First-principles data

## tetragonal YHf2Rh3 in P4/mmm, neutral Y monovacancy, 24-atom cell, μi = μi(pure element)
DFT-r2SCAN results
E_f: 2.45 eV

## Rh2InSi in P4/mmm, Ag substituting for In, 1 in 8
DFT-PBEsol results
substitutional energy: -0.19 eV